compound & system & functional & remark & result \\
\hline
Gd on the Hf sublattice at the 180° domain boundary on (100) in polar orthorhombic Hf0.5Zr0.5O2 (Pca2_1, No. 29) & with the tetragonal pattern reversed and the polar layers in register, cations ordered in planes that alternate along c, charge -1, defect at (0, 0, 0) of the non-polar parent's cell, one defect per 51 Å² of wall, wall moving with oxygen crossing the cation plane & PBEsol on r2SCAN+rVV10 geometries & not checked against measurements; uncorrected for its images' field, which can attract the wall & Eb (wall step through the defect, easier direction) 0.014 eV; domain-wall step barrier through the defect, harder direction 0.188 eV; Ea for domain-wall motion past the defect (overall, easy direction) 0.304 eV; highest overall energy barrier for domain-wall motion past the defect in the harder direction 0.309 eV \\
vanadium substituted for niobium at the 180° domain wall on the (11-20) plane of LiNbO3 (space group R3c) & on the Y wall with the defect in charge state 0 at (0.5, 0.5, 0.5) of the paraelectric parent's rhombohedral cell, one defect every 82 Å² of wall & PBEsol on r2SCAN+rVV10 geometries & not checked against measurements & Eb (wall step through the defect, easier direction) 0.269 eV; domain-wall step barrier through the defect, harder direction 0.270 eV; Ea for domain-wall motion past the defect (overall, easy direction) 0.389 eV; highest overall energy barrier for domain-wall motion past the defect in the harder direction 0.389 eV; Eb of the pristine domain wall (same wall area) 0.172 eV \\
substitutional Mg on the Ga site at the 180° domain wall lying in the (10-10) plane of wurtzite GaN & IDB* (zigzag) domain wall, total defect charge q = -1, one per 197 Å² of wall area, no bowing or kinks during wall motion & r2SCAN on r2SCAN+rVV10 geometries & not checked against measurements; uncorrected for its images' field, which can attract the wall & Eb (wall step through the defect, easier direction) 6.409 eV; domain-wall step barrier through the defect, harder direction 6.597 eV; Ea for domain-wall motion past the defect (overall, easy direction) 6.743 eV; highest overall energy barrier for domain-wall motion past the defect in the harder direction 6.743 eV \\
Nb_Li at the 180° (11-20) DW in R3c-LiNbO3 & on the Y wall with the defect in charge state +4 at (0.25, 0.25, 0.25) of the paraelectric parent's rhombohedral cell, one defect every 82 Å² of wall & PBEsol on r2SCAN+rVV10 geometries & not checked against measurements; uncorrected for its images' field, which can attract the wall & Eb (wall step through the defect, easier direction) 1.110 eV; domain-wall step barrier through the defect, harder direction 1.121 eV; Ea for domain-wall motion past the defect (overall, easy direction) 1.159 eV; highest overall energy barrier for domain-wall motion past the defect in the harder direction 1.227 eV \\
substitutional Mn on the Al site at the 180° domain wall lying in the (10-10) plane of wurtzite AlN & IDB* (zigzag) domain wall, total defect charge q = -1, one per 93 Å² of wall area, no bowing or kinks during wall motion & r2SCAN+rVV10 & not checked against measurements; uncorrected for its images' field, which can attract the wall & Eb (wall step through the defect, easier direction) 3.046 eV; domain-wall step barrier through the defect, harder direction 3.279 eV; Ea for domain-wall motion past the defect (overall, easy direction) 3.280 eV; highest overall energy barrier for domain-wall motion past the defect in the harder direction 3.280 eV \\
a proton bound to N at the 180° domain wall on (21-30) in wurtzite GaN & an IDB* with a kink every 2½ cells, whose step moves those kinks, charge +1, one defect per 87 Å² of wall & HSE06 on r2SCAN+rVV10 geometries & not checked against measurements; uncorrected for its images' field, which can attract the wall & Eb (wall step through the defect, easier direction) 0.799 eV; domain-wall step barrier through the defect, harder direction 0.803 eV; Ea for domain-wall motion past the defect (overall, easy direction) 1.721 eV; highest overall energy barrier for domain-wall motion past the defect in the harder direction 1.790 eV \\
F in place of O at the 180° domain wall on (100) in tetragonal PbTiO3 & with a and b clamped to SrTiO3, charge +1, defect at (0, 0.5, 0.5) of the non-polar parent's cell, one defect per 65 Å² of wall, wall moving held flat & r2SCAN+rVV10 & not checked against measurements; uncorrected for its images' field, which can attract the wall & Eb (wall step through the defect, easier direction) 0.301 eV; domain-wall step barrier through the defect, harder direction 0.362 eV; Ea for domain-wall motion past the defect (overall, easy direction) 0.404 eV; highest overall energy barrier for domain-wall motion past the defect in the harder direction 0.405 eV \\
Al on the Hf sublattice at the 180° domain boundary on (010) in polar orthorhombic Hf0.5Zr0.5O2 (Pca2_1, No. 29) & with the tetragonal pattern reversed and the polar layers in register, which is locally Pbca, cations ordered in planes that alternate along c, at +1% biaxial strain across the polar axis, charge -1, defect at (0, 0, 0) of the non-polar parent's cell, one defect per 53 Å² of wall, wall moving with oxygen crossing the cation plane & LDA on r2SCAN+rVV10 geometries & not checked against measurements; uncorrected for its images' field, which can attract the wall & Eb (wall step through the defect, easier direction) 0.623 eV; domain-wall step barrier through the defect, harder direction 0.832 eV; Ea for domain-wall motion past the defect (overall, easy direction) 1.017 eV; highest overall energy barrier for domain-wall motion past the defect in the harder direction 1.018 eV \\